Calculated properties

Task: estimate the r²SCAN result for HfCuGe (Pnma).
Answer: density 11.10 g/cm³, energy above competing phases 16 meV/atom, cohesive energy 5.25 eV/atom and states at Fermi level 0.40 per eV per atom

Q: What does optB86b-vdW give for AuIBr (P1̄)?
A: The energy of formation is -0.02 eV/atom.

Q: What does r²SCAN give for Mn₃Ni₂PdAs₃ (I4̄m2)?
A: The net moment is 1.36 μB/atom.

Task: estimate the r²SCAN result for ScZrTaB₆ (Amm2).
Answer: net moment 0.00 μB/atom

Task: estimate the PBE result for CaNiSb (Pnma).
Answer: net moment 0.00 μB/atom

Q: What does r²SCAN give for LiMgGaH₆ (P1̄)?
A: The energy of formation is -0.16 eV/atom.

Q: What does r²SCAN give for MnRhGe (Ima2)?
A: The density is 8.68 g/cm³, the energy above competing phases is -81 meV/atom, the cohesive energy is 4.71 eV/atom and the states at Fermi level is 0.37 per eV per atom.

Q: What does r²SCAN+U fit to orders, Monte Carlo give for CsTiO₂ (I4̄) (transition: Curie)?
A: The Curie temperature by the fit to orders is 86 K.

Q: What does HSEsol give for GaAl₂TeBr₅ (Pm)?
A: The calculated least direct gap is 4.10 eV, the calculated band gap with spin-orbit coupling is 4.01 eV, the density is 3.50 g/cm³ and the energy above competing phases is 71 meV/atom.

Task: estimate the r²SCAN+U result for CrWO₄ (Cmmm).
Answer: density 7.77 g/cm³ and energy above competing phases -28 meV/atom

Task: estimate the r²SCAN result for K2Li4Te3 (I4/mmm).
Answer: electronic permittivity by r2SCAN 4.25

Q: What does r²SCAN give for TlAsF6 (Fm-3m)?
A: The volume is 23.3 Å³/atom.